Within r2SCAN on HSE06 geometries, an Y dopant on an Al site adjacent to an O dopant on a N site in wurtzite AlN (space group P6₃mc) (spin-1/2 center with charge 0 and roughly C1 symmetry) (remark: this charge is never the stable one) is found to have a net spin on all the Al atoms of 0.42 electrons, a net spin on all the N atoms of 0.28 electrons, a net spin on all the O atoms of 0.08 electrons and a net spin on all the Y atoms of 0.23 electrons. Within r2SCAN on HSE06 geometries, a Ni dopant on an Al site in corundum (Al₂O₃) (net charge -1, spin quantum number 1, approx. C3 local symmetry) is found to have a net spin on all the Al atoms of 0.00 electrons, a net spin on all the Ni atoms of 1.66 electrons and a net spin on all the O atoms of 0.33 electrons.